Computed values

Calculations on Mg3Y4Ir in P4/mmm with HSE03 yield a density of states within about 0.4 eV of the Fermi level of 0.682 states/eV per atom.